Computed values

r²SCAN gives LiSbS2 [Pnma] a ΔH_f of -0.8 eV/atom.
r2SCAN+D4 gives Bi2OS2 [P4/nmm] a volume per atom of 22 Å³ per atom.
r2SCAN+rVV10 predicts that Y3ThPSe5 [P21/m] has a first-stage gravimetric selenium release capacity of 4.3 %.
r²SCAN predicts that KAl(BO3)F [P321] has a volume per atom of 14 Å³ per atom.
r2SCAN+rVV10 gives Th2Po [P4/nmm] a volume per atom of 32 Å³ per atom.
HSE06 gives Li2ZnTiO4 [I-4] a calculated energy gap of 5.9 eV.
HSE06 predicts that Na2Ba2OTe2 [P4/nmm] has a calculated energy gap of 2.8 eV.
r²SCAN predicts that Rb7La2Co3 [R-3m] has a density of 2.41 g cm⁻³, a cohesive energy E_c of 2.23 eV/atom and an electronic density of states at the Fermi level N(E_F) of 0.59 per eV per atom.
PBEsol+DMFT at 600 K, paramagnetic predicts that Cs2MnCl6 [Fm-3m] (double counting: following, kelvin: 600) has an E_g (DMFT, paramagnetic) of 1.8 eV and a largest long-time local moment (z component, paramagnetic DMFT) of 3.2 μB.
r2SCAN+rVV10 predicts that RbCuO [I4/mmm] has a modulus of elasticity in shear of 13 GPa and an E of 34 GPa.
r2SCAN+rVV10 gives Ac4C2Cl5 [Immm] a density of 6.24 g cm⁻³, an energy relative to competing phases of 3 meV atom⁻¹, a cohesive energy E_c of 5.32 eV/atom and an electronic density of states at the Fermi level N(E_F) of 0.18 per eV per atom.
r2SCAN+U gives HgNiO2 [R-3m] a ΔH_f of -0.8 eV/atom.
optB86b-vdW gives brizziite (NaSbO3) a net magnetic moment μ of 0.0 μB per atom.
r²SCAN predicts that Mn3B [P6322] has a ΔH_f of 0.0 eV/atom.
r2SCAN+U gives K2Tl3Mo2I11 [C2/m] a volume per atom of 46 Å³ per atom.
r²SCAN predicts that SrNiCuGe2 [I-4m2] has a ΔH_f of -0.4 eV/atom.